Calculated properties

[PET-OMAD-S+D3(BJ) (machine-learned potential)] In6GaP5As2 (Cm), neutral In vacancy (site 3 of 6), 42-atom cell, from the pure elements: energy of formation = 2.55 eV
[AM05] monoclinic Ba₂SiS₄ (P2₁/m), neutral missing barium atom (v_Ba) (8-fold site), 28-atom cell, from the pure elements (remark: doubtful: it includes the strain energy of another functional's geometry): energy of formation = 7.07 eV
[DFT (r2SCAN)] tetragonal Nb₃Mo₉Al₄ (P-4m2), neutral missing molybdenum atom (v_Mo) (site 3 of 3), 32-atom cell, from the pure elements: energy of formation = 3.06 eV
[hybrid DFT (HSE06)] orthorhombic In₂TiO₅ (Cmcm), neutral missing oxygen atom (v_O) (4-fold site), 32-atom cell, from the pure elements: energy of formation = 3.90 eV
[rev-vdW-DF2] tetragonal Ca₄PdAg (P4/mmm), neutral silver-on-palladium antisite defect (Ag_Pd), 24-atom cell, from the pure elements (remark: doubtful: it includes the strain energy of another functional's geometry): energy of formation = 1.05 eV
[DFT (PBEsol)] KCdCO3F (P-6c2), neutral F vacancy, 42-atom cell, from the pure elements: energy of formation = 4.99 eV
[DFT (r2SCAN)] orthorhombic Rb₂Mn₃Se₄ (Ibam), neutral missing selenium atom (v_Se), 36-atom cell, from the pure elements (remark: not the ground state): energy of formation = 3.74 eV
[MACE-MPA-0 (machine-learned potential)] cubic ZrV₄Mo (F-43m), neutral missing vanadium atom (Va_V), 24-atom cell, from the pure elements: energy of formation = 2.18 eV
[r2SCAN+D3(BJ)] trigonal Hf₄PtSe₆Te₄ (P3m1), neutral platinum-on-selenium antisite defect (Pt_Se) (site 4 of 6), 45-atom cell, from the pure elements: energy of formation = 2.05 eV
[DFT (r2SCAN)] hexagonal Ru₅Si₃ (P6₃/mcm), neutral hydrogen interstitial (Hᵢ), 32-atom cell, Ru-rich: energy of formation = 0.03 eV
[hybrid DFT (HSE06)] GeSiC (Cm), neutral Si vacancy (next to 1 C), 36-atom cell, from the pure elements (remark: doubtful: it includes the strain energy of another functional's geometry): energy of formation = 1.41 eV
[DFT (r2SCAN)] trigonal BaZnS₂O₈ (P-3), neutral sulfur self-interstitial (Sᵢ), 36-atom cell, from the pure elements: energy of formation = 3.59 eV
[r2SCAN+rVV10] triclinic ZrBr₂I₂ (P-1), neutral missing zirconium atom (v_Zr), 30-atom cell, from the pure elements (remark: doubtful: it includes the strain energy of another functional's geometry): energy of formation = 7.99 eV
[DFT (PBEsol)] monoclinic Ag₂SnSbTe₄ (P2/m), neutral tellurium-on-antimony antisite defect (Te_Sb), 32-atom cell, from the pure elements: energy of formation = 0.37 eV
[DFT (r2SCAN)] tetragonal Sc₃ZrSb₂ (P-4m2), neutral zirconium-on-scandium antisite defect (Zr_Sc) (5-fold site), 24-atom cell, from the pure elements: energy of formation = 0.49 eV
[hybrid DFT (HSE06)] trigonal Hf₃Zr₃C₄N₂ (P-3m1), neutral carbon-on-nitrogen antisite defect (C_N), 36-atom cell, from the pure elements (remark: doubtful: it includes the strain energy of another functional's geometry): energy of formation = 1.74 eV
[MACE-MPA-0 (machine-learned potential)] monoclinic HfZrNb₂S₈ (C2/m), neutral missing sulfur atom (v_S) (site 4 of 4), 24-atom cell, from the pure elements (remark: doubtful: it includes the strain energy of another functional's geometry): energy of formation = 2.81 eV
[DFT (PBEsol)] orthorhombic Pt₃NiCu₄ (Amm2), neutral missing copper atom (v_Cu) (next to 7 Cu, 1 Ni and 4 Pt), 32-atom cell, from the pure elements: energy of formation = 1.48 eV
[DFT (r2SCAN)] monoclinic MgZnSn₃O₈ (Cm), neutral tin self-interstitial (Snᵢ), 26-atom cell, from the pure elements: energy of formation = 4.06 eV
[PET-OMat-S (machine-learned potential)] InSiTe₃, neutral missing indium atom (v_In) in a sheet, 30-atom cell, from the pure elements: energy of formation = 2.78 eV
[DFT (PBEsol)] Ta3VCr7Al (P3m1), neutral Ta vacancy (next to 1 Al, 12 Cr and 3 Ta), 36-atom cell, from the pure elements: energy of formation = 5.24 eV
[DFT (r2SCAN)] orthorhombic Ru₃NiAl₆ (Amm2), neutral missing ruthenium atom (v_Ru) (next to 9 Al, 1 Ni and 4 Ru), 30-atom cell, from the pure elements: energy of formation = 2.18 eV
[hybrid DFT (HSE06)] hexagonal FeNi₂ (P-62m), neutral hydrogen interstitial (Hᵢ), 27-atom cell, Fe-rich (remark: doubtful: it includes the strain energy of another functional's geometry): energy of formation = 0.11 eV
[DFT (r2SCAN)] tetragonal Ba₄Mg₃Zn (P4/mmm), neutral missing zinc atom (v_Zn), 32-atom cell, from the pure elements: energy of formation = 0.50 eV
[DFT (PBEsol)] tetragonal MgZr₂Ti (P4/mmm), neutral hydrogen interstitial (Hᵢ), 36-atom cell, from the pure elements: energy of formation = -0.85 eV
[BEEF-vdW] RuCo3Si8 (Fmmm), neutral Co vacancy (site 1 of 2), 24-atom cell, from the pure elements (remark: doubtful: it includes the strain energy of another functional's geometry): energy of formation = 1.83 eV
[DFT (r2SCAN)] cubic ZrTaV₄ (F-43m), neutral vanadium-on-tantalum antisite defect, 24-atom cell, from the pure elements: energy of formation = 0.80 eV
[PET-OMat-S (machine-learned potential)] tetragonal La₂Pd₃RuGe₄ (P-4m2), neutral missing lanthanum atom (v_La), 30-atom cell, from the pure elements: energy of formation = 3.88 eV
[hybrid DFT (HSE06)] rhombohedral ScIn₃GaN₅ (R3m), neutral missing nitrogen atom (v_N) (next to 3 In and 1 Sc), 30-atom cell, from the pure elements (remark: doubtful: it includes the strain energy of another functional's geometry): energy of formation = 1.98 eV
[DFT (PBEsol)] L12 CrNi3 (Pm-3m), neutral Ni-on-Cr antisite, 32-atom cell, Cr-rich: energy of formation = 0.01 eV
[DFT (PBEsol)] Sc2ZrGa9 (P4/mmm), neutral Ga vacancy (site 4 of 4), 24-atom cell, from the pure elements (remark: doubtful): energy of formation = 0.65 eV
[PET-OMAD-S (machine-learned potential)] triclinic Pb₈S₄SeTe₃ (P-1), neutral lead-on-sulfur antisite defect (Pb_S) (site 1 of 2), 32-atom cell, from the pure elements: energy of formation = 2.31 eV